## Zr3CdC [Pm-3m]
LDA results
density of states N(E) averaged over approximately E_F ± 0.2 eV: 0.528 states/eV per atom

## Mn2CoZn [P4mm], under biaxial strain of -1.5% in the (100) plane
PBEsol+SOC results
density of states N(E) averaged over approximately E_F ± 0.2 eV: 1.028 states/eV per atom
largest single-site spin moment (m_max): 3.232 μB
magnitude of the largest atomic orbital magnetic moment: 0.041 μB

## Ca2AlO4 [I4/mmm]
LDA results
density of states N(E) averaged over approximately E_F ± 0.2 eV: 0.925 states/eV per atom

## ZrV2S4Se2 [P-3m1]
rVV10 results
density of states N(E) averaged over approximately E_F ± 0.2 eV: 0.427 states/eV per atom
spin polarization near E_F: 80.64 %
largest single-site spin moment (m_max): 1.115 μB

## Hf2ZrCN2 [P3m1], under uniaxial strain of +3% in the [11-20] direction
r2SCAN results
density of states N(E) averaged over approximately E_F ± 0.2 eV: 0.259 states/eV per atom
strain energy per atom: 13.77 meV atom⁻¹
uniaxial stress (+ tensile, − compressive): 12.00 GPa

## LaAu [Cmcm]
vdW-DF results
density of states N(E) averaged over approximately E_F ± 0.2 eV: 0.818 states/eV per atom
mean carrier speed at the Fermi energy: 4.222 10⁵ m/s

## MgScPt [Cmcm]
HSE06 results
density of states N(E) averaged over approximately E_F ± 0.2 eV: 0.490 states/eV per atom

## AgCu2Al4 [I4/mmm]
rSCAN results
density of states N(E) averaged over approximately E_F ± 0.2 eV: 0.279 states/eV per atom

## inverse Heusler Co2NiGa
HSEsol results
density of states N(E) averaged over approximately E_F ± 0.2 eV: 0.458 states/eV per atom
spin polarization near E_F: -42.48 %
largest single-site spin moment (m_max): 1.927 μB

## VCu3 [Pm-3m]
WC results
density of states N(E) averaged over approximately E_F ± 0.2 eV: 0.668 states/eV per atom
mean carrier speed at the Fermi energy: 3.546 10⁵ m/s
spin polarization near E_F: -11.35 %
largest single-site spin moment (m_max): 2.047 μB

## YHfZr2N [P4/mmm], at the lattice parameters of ScHfZr2N
r2SCAN results
density of states N(E) averaged over approximately E_F ± 0.2 eV: 0.882 states/eV per atom
intraband plasma frequency ω_p (isotropic average): 4.237 eV
basal-plane Drude plasma energy ħω_p: 4.381 eV
c-axis unscreened plasma energy: 3.933 eV
directionally averaged resistivity–mean free path product: 10.83 10⁻¹⁶ Ω m²
ρλ figure of merit for basal-plane transport: 10.03 10⁻¹⁶ Ω m²

## In2NP [R3m]
PBEsol+SOC results
density of states N(E) averaged over approximately E_F ± 0.2 eV: 0.123 states/eV per atom

## Sr2MnO3 [Immm]
PBEsol+U results
density of states N(E) averaged over approximately E_F ± 0.2 eV: 0.107 states/eV per atom
spin polarization near E_F: -13.82 %
largest single-site spin moment (m_max): 3.741 μB

## Sc2RuIn [P4/mmm], at 6 gigapascals
r2SCAN results
density of states N(E) averaged over approximately E_F ± 0.2 eV: 0.312 states/eV per atom
mean carrier speed at the Fermi energy: 6.093 10⁵ m/s

## ZrTaGa [P4/nmm]
PBEsol results
density of states N(E) averaged over approximately E_F ± 0.2 eV: 0.798 states/eV per atom
elastic stiffness coefficient c11: 172.2 GPa
elastic stiffness coefficient c12: 175.8 GPa
elastic stiffness coefficient c13: 80.50 GPa
elastic stiffness coefficient c33: 300.6 GPa
elastic stiffness coefficient c44: 71.62 GPa

## LaPt2Mg2 [P4/mmm]
MS2 results
density of states N(E) averaged over approximately E_F ± 0.2 eV: 0.511 states/eV per atom

## Sc2PdSi2 [P4/mbm]
WC results
density of states N(E) averaged over approximately E_F ± 0.2 eV: 0.570 states/eV per atom

## SrNi2As2 [I4/mmm], under biaxial strain of +1.5% in the (100) plane
r2SCAN results
density of states N(E) averaged over approximately E_F ± 0.2 eV: 0.623 states/eV per atom
strain energy per atom: 3.440 meV atom⁻¹
mean biaxial stress (tension positive): 2.004 GPa

## CoPdSi [F-43m]
LDA (VWN) results
density of states N(E) averaged over approximately E_F ± 0.2 eV: 0.636 states/eV per atom
mean carrier speed at the Fermi energy: 4.323 10⁵ m/s

## MgNbCu4 [F-43m]
HSE06 results
density of states N(E) averaged over approximately E_F ± 0.2 eV: 0.587 states/eV per atom
G_Hill: 51.29 GPa
isotropic Young's modulus in the Voigt–Reuss–Hill (VRH) scheme: 135.4 GPa
elastic stiffness coefficient c11: 172.8 GPa
elastic stiffness coefficient c12: 102.0 GPa
elastic stiffness coefficient c44: 65.77 GPa

## PdGeSe4 [P2/m]
vdW-DF-cx results
density of states N(E) averaged over approximately E_F ± 0.2 eV: 0.302 states/eV per atom

## MoRu [Pmma]
N12 results
density of states N(E) averaged over approximately E_F ± 0.2 eV: 1.226 states/eV per atom
mean carrier speed at the Fermi energy: 3.661 10⁵ m/s

## 1T-PtSe2 [P-3m1], +0.5% uniaxial strain along [11-20]
HSE06+D3(BJ) results
remark: doubtful: it relaxed to a cell whose proportions differ from the given one's by over 8%
density of states N(E) averaged over approximately E_F ± 0.2 eV: 0.180 states/eV per atom
mean carrier speed at the Fermi energy: 3.920 10⁵ m/s
strain energy per atom: 0.240 meV atom⁻¹
uniaxial stress (+ tensile, − compressive): 0.763 GPa

## TiRuIr6 [P4/mmm]
PBEsol results
density of states N(E) averaged over approximately E_F ± 0.2 eV: 0.825 states/eV per atom
G_Hill: 221.8 GPa
isotropic Young's modulus in the Voigt–Reuss–Hill (VRH) scheme: 548.7 GPa
elastic stiffness coefficient c11: 670.6 GPa
elastic stiffness coefficient c12: 132.7 GPa
elastic stiffness coefficient c13: 238.6 GPa